Within GGA-PBE, a neutral Si-on-Ti antisite in HfTiSi4 [Amm2] (30-atom cell) is found to have an average DOS within approximately ±0.4 eV of the Fermi level of 0.267 states/eV per atom. FeCoPt [P3m1] was studied in GGA-PBEsol, where its average DOS within approximately ±0.2 eV of the Fermi level equals 1.186 states/eV per atom, its average Fermi velocity equals 2.716 10⁵ m/s, its spin polarization near EF equals -65.24 % and its maximum local spin moment equals 2.690 μ_B. A Ge-on-N substitution (next to 3 Si and 1 Zn) in ZnSiN2 (zinc silicon nitride) [P3m1] (1 in 18) was studied in GGA-PBE (remark: doubtful), where its cell spin magnetic moment equals 0.279 μ_B and its maximum local spin moment equals 0.021 μ_B. zinc rhodium oxide spinel was studied in GGA-PBE (remark: doubtful), where its formation energy from the elements equals -0.95 eV per atom. Within r²SCAN, a (0001)-oriented surface of β-tin(IV) nitride [P6_3/m] (3.5 Å film) is found to have a specific surface energy of 0.99 J m⁻². Within GGA-PBEsol, a (11-20)-oriented surface of Ni-Fe compound NiFe [P-6m2] (3.7 Å film) is found to have a mean nearest-neighbour (NN) spacing of 2.378 Å, a film thickness (nucleus to nucleus) of 2.383 Å and a closest atom–atom distance of 2.338 Å. A neutral Cu interstitial in Cs2HgGeCl6 [Amm2] (30-atom cell) was studied in GGA-PBEsol, where its average DOS within approximately ±0.4 eV of the Fermi level equals 0.053 states/eV per atom. A neutral Sr vacancy defect in SrAl2Si2 (strontium aluminum silicide) [P-3m1] (30-atom cell, from the pure elements) was studied in PET-OMat-S (machine-learned potential), where its formation energy equals 3.15 eV. Neutral H in an interstitial position in GaAl2N3 (gallium aluminum nitride) [Cm] (24-atom cell) was studied in GGA-PBE, where its cell spin magnetic moment equals 0.954 μ_B and its maximum local spin moment equals 0.231 μ_B. Within optB88-vdW, a sheet of Sb2S3 [R-3m] (2 layers) is found to have an electron affinity χ of 5.64 eV. A (100)-oriented surface of Ag-Al compound AgAl6 [C2/m] (8.7 Å film) was studied in GGA-PBEsol, where its electron work function equals 4.34 eV. Within r²SCAN, Y7TiN8 (yttrium titanium nitride) [Fmm2] (close pair) is found to have a cell parameter a of 9.610 Å, a length of lattice vector b of 13.65 Å, a c of 13.65 Å and a shortest Ti–Ti distance of 3.330 Å. A Ti-on-vanadium substitution in V2HfMoO8 (vanadium hafnium molybdenum oxide) [Cmmm] (1 in 4) was studied in r²SCAN (remark: doubtful: it includes the strain energy of another functional's geometry), where its substitutional energy equals -2.16 eV. A (010)-oriented surface of ordered Hf0.5Zr0.5O2 [Pmmn] (7.1 Å film) was studied in LAK, where its E_vac − E_VBM equals 6.16 eV. Within vdW-DF, a neutral In vacancy defect (site 3 of 4) in In2GaAs3 (indium gallium arsenide) [Cm] (36-atom cell) is found to have a computed HOMO-LUMO gap of 0.000 eV. The (001) surface of MnP-type WP [Pnma] (6.2 Å film) was studied in GGA-PBE (remark: doubtful: it includes the strain energy of another functional's geometry), where its specific surface energy equals 2.21 J m⁻².